Simulation summary

interstitial C near the interface of SiO2 on the polar faces of 4H-SiC, 2.1 Å into the amorphous SiO2 from interface 1, the Si face, (0001), of 4H-SiC against SiO2, bonded to 1 O at charge +2, bonded to 1 H + 1 O + 1 Si at charge -1 / HISS (remark: one site in one model; a metastable level in HSE06; the defect moves or rebonds away from this site; the same calculation in HSE06 missed its lab check) / Et − Ev (+1/0), 4H-SiC: 0.66 eV